Computed values

| Compound | System | Functional | Remark | Shortest pseudocubic lattice parameter [angstrom] | Intermediate edge length of the pseudocubic cell [angstrom] | Length of the longest pseudocubic cell edge [angstrom] |
|---|---|---|---|---|---|---|
| ZrO2:La,Al (P21/c monoclinic), La on 6.25% and Al on 6.25% of cation sites, compensating vacancies on 3.12% of O sites | fully relaxed, single Zr28La2Al2O62 SQS | hybrid DFT (HSE06) | not checked against measurements | 5.182 | 5.206 | 5.306 |
| Pca2₁ Hf0.5Zr0.5O2 | epitaxial constraint: polar phase (001), biaxial strain 0%, orientation of lowest energy for this phase, 1 SQS, Hf16Zr16O64 | DFT (PBEsol) | not checked against measurements | 5.034 | 5.056 | 5.242 |